Simulation summary

compound & space group & system & method & remark & result \\
\hline
beta′-TiCu4 & - & Mo_{Ti} center, 1 in 6 & r2SCAN+SOC & - & density of states within about 0.4 eV of the Fermi level 0.563 states/eV per atom \\
In4BiSb3S8 & R-3m & - & MACE-MPA-0 (machine-learned potential) & doubtful: the cell and its end members may not have kept one structure & energy of mixing from InBiS2 and InSbS2 in the R-3m structure 4.176 meV/atom \\
MnCoB2 & No. 26 & Cr_{Mn} center, 25% Cr & GGA-PBEsol & - & density of states within about 0.4 eV of the Fermi level 0.867 states/eV per atom; spin polarisation near the Fermi level -5.43 %; net spin moment of the cell 4.244 μB; largest spin moment on one atom 1.285 μB \\
NaPrTiO4 & No. 129 & (1 0 0) slab, 7.4 Å film & r²SCAN & - & largest spin moment on one atom 1.891 μB \\
Ta3W2Mo & No. 10 & - & MACE-MPA-0 (machine-learned potential) & - & lowest optical phonon at the zone centre (negative if imaginary) 97.00 cm⁻¹ \\
BaSrAl4 & No. 216 & - & WC & - & density of states within about 0.4 eV of the Fermi level 0.521 states/eV per atom \\
Nb2Ir9Rh & No. 123 & Au_{Ir} center (site 2 of 4), 11.1% Au & optB86b-vdW & - & density of states within about 0.4 eV of the Fermi level 0.877 states/eV per atom \\
Pt2Cu2Al & No. 166 & Au_{Pt} center, 1 in 14 & GGA-PBEsol & - & density of states within about 0.4 eV of the Fermi level 0.562 states/eV per atom \\
Np4SO3 & Pm-3m & Se substituting for S, 1 in 4 & PET-OMat-S (machine-learned potential) & - & substitution energy 2.31 eV \\
MgLa3AlS7 & No. 173 & - & GAM & - & theoretical widest gap near the Fermi level 1.852 eV; theoretical gap between filled and empty levels 1.852 eV \\
Sn3Ge5Si4 & Pm & B substituting for Si (next to 3 Ge and 1 Si), 6.25% B & r²SCAN & - & lattice constant a 7.060 Å; lattice constant b 4.069 Å; lattice constant c 10.10 Å; mean distance from the doped site to its 4 nearest neighbours 2.176 Å; change in volume per atom -1.739 % \\
Sc3Pt3CuGe2 & No. 189 & - & WC & - & density of states within about 0.2 eV of the Fermi level 0.532 states/eV per atom \\
ThCr2Si2-type LaCo2Si2 & No. 139 & Pt_{Co} center, 1 in 10 & r²SCAN & - & substitution energy -0.98 eV \\
Hf3Zr2N4 & C2/m & (110) surface, 6.0 Å film & r²SCAN & - & surface energy 2.65 J/m² \\
TlAlI4 & No. 14 & Al_{Tl}^0 center, 24-atom cell & DD-r2SCANH & - & theoretical widest gap near the Fermi level 4.686 eV; theoretical gap between filled and empty levels 4.686 eV \\
Ti2Zn5Sn & No. 55 & Cd_{Zn} center (site 3 of 3), 1 in 20 & r²SCAN & - & lattice constant a 5.658 Å; lattice constant b 11.27 Å; lattice constant c 3.956 Å; mean distance from the doped site to its 12 nearest neighbours 2.849 Å; change in volume per atom 1.381 % \\